monoclinic Ir$_{6}$CoFe$_{5}$ (C2/m) | r²SCAN | states at Fermi level with spin-orbit coupling: 0.59 per eV per atom | cohesive energy with spin-orbit coupling: 5.64 eV/atom
Mg2InSb2 (P-3m1) | r²SCAN+rVV10 | states at Fermi level with spin-orbit coupling: 0.33 per eV per atom
V3IrPt2 (Imma) | r²SCAN | states at Fermi level with spin-orbit coupling: 0.61 per eV per atom | cohesive energy with spin-orbit coupling: 5.72 eV/atom
GdPdPtIn (P63mc) | r²SCAN | states at Fermi level with spin-orbit coupling: 0.54 per eV per atom
tetragonal Zn$_{2}$CoTa (P4mm) | r²SCAN | states at Fermi level with spin-orbit coupling: 0.48 per eV per atom | cohesive energy with spin-orbit coupling: 3.83 eV/atom
tetragonal Sn$_{4}$CuNi$_{15}$ (P4/mmm) | r²SCAN | states at Fermi level with spin-orbit coupling: 0.73 per eV per atom
tetragonal ZnPt$_{2}$PdMg$_{2}$Sc$_{2}$ (P$\bar{4}$m2) | r²SCAN | states at Fermi level with spin-orbit coupling: 0.49 per eV per atom
monoclinic Sc$_{6}$CoTe$_{5}$ (C2/m) | r²SCAN+rVV10 | states at Fermi level with spin-orbit coupling: 0.20 per eV per atom